First-principles data

Ca2SCl2 (#166) was studied in r2SCAN+D3(BJ), where its cell volume per atom equals 25.5 A^3/atom. Ru4CoAl5 (#123) was studied in r²SCAN, where its cell volume per atom equals 12.9 A^3/atom. Pd5Ag (#123) was studied in r²SCAN, where its cell volume per atom equals 15.3 A^3/atom. Within PET-OMAD-S (machine-learned potential), InSn3 (P63/mmc) is found to have a cell volume per atom of 26.1 A^3/atom. ordered Hg0.5Zn0.5Se (#122) was studied in Stillinger-Weber (force field), where its cell volume per atom equals 25.3 A^3/atom. Within MACE-MPA-0 (machine-learned potential), GeSiO4 (P21/c) is found to have a cell volume per atom of 8.9 A^3/atom. Within N12, Sr2SiO4 (distrontium silicate) (#139) is found to have a cell volume per atom of 11.8 A^3/atom. Rb2KTa3O9 (P3m1) was studied in AM05, where its cell volume per atom equals 13.0 A^3/atom. FeCu2Al4 (#69) was studied in PBEsol, where its cell volume per atom equals 13.7 A^3/atom. Within HSE06, MgSc7Rh2Ag6 (I4mm) is found to have a cell volume per atom of 19.0 A^3/atom. Within Stillinger-Weber (force field), CdHg2S3 (#9) is found to have a cell volume per atom of 25.0 A^3/atom. Within PBEsol, SrRhZnIn (#160) is found to have a cell volume per atom of 23.6 A^3/atom. Within SCAN, Ag3InTiSe4 (#215) is found to have a cell volume per atom of 28.0 A^3/atom. Ba2Mg2SiGe (#26) was studied in r²SCAN, where its cell volume per atom equals 28.1 A^3/atom. GaAl3P3Bi (#160) was studied in GFN1-xTB (tight binding), where its cell volume per atom equals 24.9 A^3/atom. Within PBEsol, Mg3SnSe4 (#121) is found to have a cell volume per atom of 28.7 A^3/atom.